1. GaP (gallium monophosphide) (space group F-43m), P PKA, primary knock-on atom with 4 bonds to gallium, 0 K simulation cell of 144 atoms, launched roughly 3° off [110] and 33° from head-on toward a bonded neighbor, launch line passing 0.2 Å from the phosphorus atom 3.9 Å ahead: r2SCAN molecular dynamics (remark: not checked against measurements) total formation energy of the relaxed defects left by a recoil of 15.7 eV 4.31 eV, total formation energy of the relaxed defects left by a recoil of 17.2 eV 4.31 eV, total formation energy of the relaxed defects left by a recoil of 18.8 eV 7.11 eV, total formation energy of the relaxed defects left by a recoil of 20.6 eV 7.40 eV
2. GaN (gallium mononitride) (space group P6_3mc), Ga PKA, wurtzite, coordinated by 4 N, 192-atom supercell at 0 K, recoil direction about 3° from [0001] and 3° from the direction to a bonded neighbor, impact parameter 0.1 Å with the N atom 1.9 Å ahead, single trajectory at a recoil energy of 42.8 eV: RPBE on r2SCAN geometries (remark: not checked against measurements) E_stored (relaxed defect configuration) 7.69 eV
3. Sb2Te3 (diantimony tritelluride), Te PKA, tetradymite structure, primary knock-on with 6 Sb bonds, 140 atoms at 0 K, r2SCAN+rVV10 cell, initial momentum along [0.61 -1 0.39 -0.08], 37° from the nearest bonded neighbour, 1.6 Å impact parameter on the Te atom 4.0 Å ahead, recoil energy 20.6 eV, single run: RPBE on r2SCAN geometries (remark: not checked against measurements) E_stored (relaxed defect configuration) 1.92 eV